According to transition-state theory on optB88-vdW//r2SCAN+rVV10, the reaction Ru(acac)3 → C15H20O6Ru* + H* (by C-H scission; Ru(acac)3 = tris(acetylacetonato)ruthenium) on bare (111) face of platinum (10 Pa gas pressure, 1.67 nm² cell) (remark: r2SCAN+rVV10 missed its lab check on sticking probabilities; its electronic state is in doubt) has a log10 of the fraction of impinging molecules that react at 250 °C of -0.1.
According to transition-state theory on optB88-vdW//r2SCAN+rVV10, the reaction O-H* + Hf(NEtMe)4 → O-Hf(NEtMe)3* + HNEtMe (Hf(NEtMe)4 = tetrakis(ethylmethylamido)hafnium) on Si(100)-(2×1), with one OH and one H on each dimer, and every OH on the same side of the row (1.18 nm² cell, gas at 10 Pa) (remark: r2SCAN+rVV10 missed its lab check on sticking probabilities; an upper limit; no saddle was found) has a log10 of the fraction of impinging molecules that react at 250 °C of 0.0.
At the transition-state theory on optB88-vdW//r2SCAN+rVV10 level, the reaction WOCl4 → WOCl3* + Cl* at a full inhibitor layer of (dimethylamino)trimethylsilane (bound by SiMe3(NMe2) → SiC5H14N* + ½ H2; 2.0 per nm²), less one molecule per cell, on bare (110) face of tungsten (10 Pa gas pressure, 1.48 nm² cell) (remark: not checked against measurements; an upper limit; with estimated vibrations) shows a log10 of the fraction of impinging molecules that react at 400 °C of 0.0.
At the transition-state theory on r2SCAN+rVV10 level, the reaction [C5H7O2]* + Ru(C6H6)(chd) → [C5H7O2]Ru(C6H6)* + chd (Ru(C6H6)(chd) = (benzene)(1,3-cyclohexadiene)ruthenium) at a full inhibitor layer of acetylacetone (enol) (bound by Hacac + NH2* → C5H7O2* + NH3; 3.4 per nm²) on a-Si<sub>3</sub>N<sub>4</sub> with 4.3 NH<sub>2</sub>/nm² and 4.3 NH/nm² (10 Pa gas pressure, 1.16 nm² cell) (remark: not checked against measurements; from a constrained structure, not a true saddle; its edge-sharing tetrahedra may be unusually reactive; one patch of a glass that a learned potential made; the products lie above the transition state; the slab has a lower form; with estimated vibrations) shows a log10 of the fraction of impinging molecules that react at 250 °C of -27.2.